DFT results

Formula & Symmetry & Case & Method & Remark & Result \\
\hline
cubic BaTeO$_{4}$ & #216 & - & DFT (PBE) & doubtful & directionally averaged hole effective mass (harmonic mean) 2.135 m_e \\
rhombohedral ZnHfO$_{3}$ & #161 & - & DFT (PBEsol) & - & directionally averaged hole effective mass (harmonic mean) 2.658 m_e \\
YScTa2O8 & P2 & - & AM05 & - & directionally averaged hole effective mass (harmonic mean) 2.432 m_e \\
trigonal Ga$_{3}$Al$_{5}$As$_{8}$ & #156 & - & DFT (PBE) & - & directionally averaged hole effective mass (harmonic mean) 0.179 m_e \\
rhombohedral Al$_{2}$PAs & #160 & - & DFT-LDA & - & directionally averaged hole effective mass (harmonic mean) 0.269 m_e \\
hexagonal WMoS$_{2}$Se$_{2}$ & #187 & - & PBE+D3(BJ) & - & directionally averaged hole effective mass (harmonic mean) 0.753 m_e; G$_{H}$ 46.17 GPa; modulus of elasticity (Hill average) 110.6 GPa; elastic stiffness c11 218.4 GPa; elastic stiffness c12 45.53 GPa \\
calcite-type ZnCO$_{3}$ & - & under 20 GPa pressure & optB88-vdW & - & directionally averaged hole effective mass (harmonic mean) 1.624 m_e \\
rhombohedral InAlO$_{3}$ & #155 & - & DFT (PBE) & doubtful & directionally averaged hole effective mass (harmonic mean) 1.745 m_e \\